Computed values

(NO2)BF4 [#1] / optB86b-vdW / net moment 0.0 μB per atom
SrPd3Cu2 [#191] / r²SCAN / net moment 0.0 μB per atom
CaHf2TiN4 [#166] / r²SCAN / net moment 0.0 μB per atom
CALYO [#107] / r²SCAN / net moment 0.0 μB per atom